Computed values

NbSe$_4$W [Cm] by DFT-LDA -> density of states within about 0.2 eV of the Fermi energy 0.503 states/eV per atom
C11b CuHf$_2$, neutral H$_\text{i}$ center, under -0.8% of biaxial strain in the (001) plane, 27-atom cell by r2SCAN meta-GGA -> density of states within about 0.4 eV of the Fermi energy 0.497 states/eV per atom
TaW [Cmmm], neutral V$_\text{Ta}$ center, 32-atom cell by DFT (PBE) -> average outward movement of the atoms coordinating the defect site -0.080 Å, largest host-atom relaxation distance 0.104 Å
S phase (Al$_2$CuMg), Cd$_\text{Mg}$ center, 1 in 12 by r2SCAN meta-GGA -> unit cell dimension a 3.982 Å, b 9.228 Å, c 7.078 Å, average distance from the impurity site to the 13 nearest atoms 2.993 Å, lattice volume change on a per-atom basis 0.255 %
Pt$_5$Ru$_3$ [C2/m], neutral Ru$_\text{Pt}$ center (next to 7 Pt and 5 Ru), 24-atom cell by DFT (PBEsol) -> density of states within about 0.4 eV of the Fermi energy 1.052 states/eV per atom
L10 GaMn, (101) surface plane, 8.7 Å film by DFT (PBE) -> density of states within about 0.2 eV of the Fermi energy 0.682 states/eV per atom, spin polarization near the Fermi level -29.65 %, maximum site-projected spin moment 2.993 Bohr magnetons
NiAl2 [Immm], (001) surface, 12.0 Å film by r2SCAN meta-GGA -> E$_{vac}$ − E$_F$ 4.17 eV
carbon, B$_\text{C}$ center in a sheet, 1.85% B by DFT (PBE) -> thickness between the outermost atoms 0.000 Å, average distance from the impurity site to the 3 nearest atoms 1.489 Å, per-atom area change ΔA/A$_0$ 0.592 %
InBi, (100) film, about 10 Å thick, with As for the outermost Bi by LDA (VWN) -> density of states within about 0.2 eV of the Fermi energy 0.305 states/eV per atom
GeSi4C [P3m1], neutral Si-on-Ge antisite, 24-atom cell, from the pure elements by MACE-MPA-0 (machine-learned potential) -> formation energy -0.21 eV
EuGe2-type calcium disilicide [P-3m1], (11-20) surface plane, 5.8 Å film by DFT (PBE) -> E$_{vac}$ − E$_F$ 4.23 eV
AlGaO$_3$ [Cm], Cd$_\text{Ga}$ center (4-fold site), 1 in 6 by AM05 (remark: doubtful: it includes the strain energy of another functional's geometry) -> energy of substitution 4.94 eV
CGeSi$_2$ [R3m] by WC -> density of states within about 0.2 eV of the Fermi energy 0.212 states/eV per atom
O$_8$Si$_3$Sn [Pmmm] by SevenNet-l3i5 (machine-learned potential) -> volume 9.2 Å^3/atom
As$_6$Ga$_5$In [Cm], (010) surface plane, 6.2 Å film by DFT (PBE) -> conduction band minimum below the vacuum level 4.68 eV
Cd$_2$MgSeTe$_2$ [P3m1], (11-20) surface plane, 9.1 Å film by WC (remark: doubtful: it includes the strain energy of another functional's geometry) -> γ$_{surf}$ 0.32 J m-2
In5GaTe6, sheet by PET-OMat-S (machine-learned potential) -> formation energy -0.35 eV atom⁻¹
α-tin monoxide [P4/nmm], two-dimensional structure, 3 layers by rVV10 -> conduction band minimum below the vacuum level 3.98 eV; vs experiment: SnO (P4/nmm): electron affinity = 3.8 eV (printed film about 4 nm thick, UPS)
Nb$_2$S$_3$Se [P3m1], As$_\text{Se}$ center, 1 in 4 by DFT-LDA (remark: doubtful: it includes the strain energy of another functional's geometry) -> energy of substitution 1.45 eV
4H-silicon carbide, In$_\text{Si}$ center (site 2 of 2), 1 in 16 by DFT (PBE) (remark: doubtful) -> energy of substitution 4.43 eV
CdHg$_2$Te$_3$, (010)-oriented slab, about 14 Å thick ({110} on the underlying cubic axes), with Se for the outermost Te by HSE06 hybrid DFT -> calculated energy band gap 1.04 eV
B$_2$NP [R3m], (11-20) surface plane, 8.7 Å film by r2SCAN meta-GGA -> conduction band minimum below the vacuum level 4.45 eV
BiMg, (11-20)-oriented slab, about 9 Å thick, with Pb for the outermost Mg by r²SCAN+D3(BJ) -> density of states within about 0.2 eV of the Fermi energy 0.414 states/eV per atom
lead selenide [Cmcm], two-dimensional structure, 4 layers by DFT (PBEsol) -> E$_{vac}$ − E$_{VBM}$ 4.48 eV
Pb$_2$SSe, two-dimensional structure by revTPSS -> harmonic mean of the directional hole effective masses 0.154 m₀
C$_3$Mo$_2$W [P-6m2], neutral N$_\text{i}$ center, 24-atom cell by DFT-LDA -> density of states within about 0.4 eV of the Fermi energy 0.190 states/eV per atom
CoAl [P4/mmm], neutral Co vacancy, under -0.5% of biaxial strain in the (001) plane, 32-atom cell, Al-rich by DFT (PBE) -> formation energy 0.03 eV
NaZnSb [P4/nmm], (100) surface, 6.6 Å film by r2SCAN meta-GGA -> conduction band minimum below the vacuum level 3.38 eV
C$_5$SiTa$_6$, (100)-oriented slab, about 10 Å thick ({110} on the underlying cubic axes) by DFT (PBEsol) -> E$_{vac}$ − E$_F$ 4.00 eV
CoNiPt [Imm2], (010) surface plane, 3.6 Å film by EAM (force field) -> γ$_{surf}$ 2.55 J m-2
Al$_3$Ga$_2$Sb$_5$ [C2], (100) surface plane, 9.7 Å film by r²SCAN+rVV10 -> E$_{vac}$ − E$_{VBM}$ 4.72 eV
Fe$_2$Ni$_9$Pt [P-3m1] by r2SCAN meta-GGA -> density of states within about 0.4 eV of the Fermi energy 0.822 states/eV per atom, spin polarization near the Fermi level -60.86 %, maximum site-projected spin moment 3.214 Bohr magnetons